Calculated properties

vanadium dioxide (No. 14) by DFT-PBEsol => density of states within about 0.4 eV of the Fermi energy 0.434 states/eV per atom, degree of spin polarisation around EF 90.37 %, largest atomic spin magnetic moment 1.039 μB
NbZr3O8 (No. 115), -2% biaxial strain in the (001) plane by DFT-PBEsol (remark: doubtful) => density of states within about 0.4 eV of the Fermi energy 0.265 states/eV per atom, energy difference ΔE with respect to the unstrained lattice 16.87 meV atom⁻¹